Calculated properties

[r2SCAN, for its lowest face] Sc8C5F3 in No. 115: surface energy = 1.17 J/m2, work function = 2.72 eV